Calculated properties

| formula | symmetry | case | method | remark | formation energy from the elements [eV/atom] |
|---|---|---|---|---|---|
| LuAg4 | I4/m | - | vdW-DF | doubtful: it includes the strain energy of another functional's geometry | -0.15 |
| HfNb2B4 | Immm | - | r²SCAN | - | -0.93 |
| Sr4Mg2BiP3 | Cm | - | LDA | doubtful: it includes the strain energy of another functional's geometry | -1.05 |
| Cd4Zn2Se3STe2 | Cm | - | r²SCAN | doubtful: it includes the strain energy of another functional's geometry | -0.64 |
| TaAlCo3Cu | R3m | - | PET-OMat-S (machine-learned potential) | - | -0.17 |
| Mn4FeNi15 | P4/mmm | - | BEEF-vdW | doubtful: it includes the strain energy of another functional's geometry | -0.10 |
| YSiTe3 | P-31m | sheet, 1 layer | r2SCAN+rVV10 | doubtful: it includes the strain energy of another functional's geometry | -0.84 |
| Ti6Rh7Al16 | Fm-3m | - | r²SCAN | - | -0.81 |
| copper carbodiimide | Cmcm | - | r2SCAN+D3(BJ) | doubtful | 0.25 |
| CaLaSe2 | P4/mmm | - | SOGGA11 | doubtful: it includes the strain energy of another functional's geometry | -1.99 |
| Ni3ZnAl2 | P4/mmm | - | PBEsol | - | -0.54 |
| Hf3TaPt4Si4 | Pm | - | PBEsol | - | -1.06 |
| TiPtNiZn | I-4m2 | - | HSE06 | doubtful: it includes the strain energy of another functional's geometry | -0.72 |
| C14 Nb2Ni3Si | - | - | PBEsol | - | -0.52 |
| Sn5Ge2Si5 | Pm | - | HSE06 | - | 0.16 |
| Rh2Al5 | P63/mmc | - | BLYP | doubtful: it includes the strain energy of another functional's geometry | -0.77 |
| Au3CuIn | P21/c | - | r2SCAN+SOC | doubtful: it includes the strain energy of another functional's geometry | -0.11 |
| Ru6CuIr2Co6 | Cm | - | GAM | not the ground state; doubtful: it includes the strain energy of another functional's geometry | 0.24 |
| HfCoSi | I4/mmm | - | r2SCAN+rVV10 | - | -0.76 |
| Co2RhNi2Al5 | Amm2 | - | PBEsol | - | -0.72 |
| YSc3GeBiTe2 | Pm | - | r²SCAN | - | -1.20 |
| TaSn2S2Se4 | C2/m | ultrathin sheet, 1 layer | HSE06+D3(BJ) | doubtful: it includes the strain energy of another functional's geometry | -0.45 |
| CrRh2Co | I4/mmm | - | HSE06 | doubtful: it includes the strain energy of another functional's geometry | -0.14 |
| Pd2SeTeS2 | P1 | - | rVV10 | - | -0.28 |
| BiScTe3 | R3m | sheet, 1 layer | r2SCAN+D3(BJ) | - | -0.33 |
| ordered MgS0.5Te0.5 | I-42d | - | MS1 | - | -1.24 |
| MoRuAl4 | Cmmm | - | vdW-DF-C09 | doubtful: it includes the strain energy of another functional's geometry | -0.30 |
| Ba2Cu3AgO4 | C2/m | - | r2SCAN+rVV10 | doubtful: it includes the strain energy of another functional's geometry | -1.50 |
| ZrSe2Br2 | P-1 | - | PET-MAD-S 1.6+D3(BJ) (machine-learned potential) | - | -1.43 |
| cobalt phosphosulfide | Pca21 | - | SevenNet-0 (machine-learned potential) | - | -0.54 |
| Cu4GaTe5 | R3m | - | r²SCAN | - | -0.15 |
| BaSr4Zn | P4/mmm | - | r2SCAN+SOC | - | -0.04 |